{"formula": "SrZnPd4", "sg": "Cmmm, orthorhombic", "xc": "r2SCAN", "DOS within ~0.4 eV of EF [states/eV per atom]": 0.453, "frequency of the highest optical mode at Γ in the computed cell [cm^-1]": 229.2}
{"formula": "NbTaSi2C4", "sg": "P3m1", "xc": "r²SCAN+SOC", "DOS within ~0.2 eV of EF [states/eV per atom]": 0.349}
{"formula": "Mn2P", "sg": "P4/nmm, tetragonal", "case": "lattice fixed to that of Mn2As", "xc": "r2SCAN", "remark": "without LO-TO splitting", "ω_max(Γ) [cm^-1]": 263}
{"formula": "beta-PbO", "measured": "band gap 2.7 eV (β-PbO massicot, orthorhombic)", "xc": "TASK", "calculated E_gap [eV]": 3.2}
{"formula": "NaAgCaPbCl6", "sg": "R3", "xc": "PET-OMat-S (machine-learned potential)", "c44 [GPa]": 8.83, "frequency of the highest optical mode at Γ in the computed cell [cm^-1]": 220.0, "Hill-averaged Poisson ratio": 0.366, "longitudinal sound speed in the polycrystalline material [km s⁻¹]": 3.246, "polycrystalline shear wave velocity [km s⁻¹]": 1.493, "Debye temperature from elastic constants [K]": 164.6}
{"formula": "Ra2ZnWO6", "sg": "Fm-3m, cubic", "xc": "HSE06", "average volume per atom [Å3/atom]": 14}
{"formula": "La2S2Se", "sg": "Immm, orthorhombic", "xc": "r2SCAN", "ρ [g/cm3]": 4.195, "average nearest-neighbour interatomic distance [Å]": 2.907, "length of lattice vector a [Å]": 4.334, "lattice parameter b [Å]": 5.564, "c lattice constant [Å]": 13.82, "average of the 6 shortest interatomic distances from the La site [Å]": 2.933}
{"formula": "ordered ScTe0.5S0.5", "sg": "P63/mmc, hexagonal", "xc": "HSE06", "c33 [GPa]": 164.5, "c44 [GPa]": 74.33, "Hill-averaged Poisson ratio": 0.255, "longitudinal sound speed in the polycrystalline material [km s⁻¹]": 5.633, "polycrystalline shear wave velocity [km s⁻¹]": 3.232, "Debye temperature from elastic constants [K]": 389.1}